Calculated properties

compound & symmetry & method & calculated electronic band gap [eV] \\
\hline
ordered GeSe0.25S0.75 & R3m & optB88-vdW & 0.42 \\
MgHfO3 & Pm-3m & GW (G0W0 from PBE) & 1.73 \\